DFT results

When the (001) surface of HAlO2 (Pa-3) (7.1 Å film) is calculated with GGA-PBEsol, the E_vac − E_VBM is 6.94 eV.
When a sheet of Bi2Te2Se is calculated with GGA-PBE, the E_vac − E_VBM is 5.46 eV.
When the (11-20) surface of Pb2SSe (R-3m) (8.6 Å film) is calculated with HSE06, the E_vac − E_VBM is 5.11 eV.
When a Sn2Pb3SSe4(11-20) slab (R3m, no. 160) (8.5 Å thick film) is calculated with HSE06, the E_vac − E_VBM is 4.77 eV.
We ran SCAN on a silicon-I(111) slab (film thickness: 15.7 Å, termination: H) and found that its E_vac − E_VBM is 4.94 eV.
We ran GGA-PBEsol on a ZnMgTe2(11-20) slab (P3m1, no. 156) (8.8 Å thick film) and found that its E_vac − E_VBM is 5.62 eV.
We ran PBE+D3(BJ) on a sheet of AgCuI2 (P21/m) (2 layers) and found that its E_vac − E_VBM is 4.96 eV.
We ran GGA-PBEsol on a sheet of Bi2InSbTe6 (remark: doubtful) and found that its E_vac − E_VBM is 5.35 eV.
When the (001) surface of scheelite-type PbWO4 (I41/a) (12.3 Å film) is calculated with r²SCAN+SOC, the E_vac − E_VBM is 7.67 eV.
When a sheet of BiSbSTe2 (R3m, no. 160) (2-layer stack) is calculated with LDA (remark: doubtful), the E_vac − E_VBM is 4.69 eV.
When a GaInCu2O4(10-10) slab (P-3m1, no. 164) (5.4 Å thick film) is calculated with rSCAN, the E_vac − E_VBM is 5.23 eV.
We ran HSE06@PBE on a sheet of MoWSe4 (Pmma, no. 51) (2-layer stack) and found that its E_vac − E_VBM is 5.26 eV.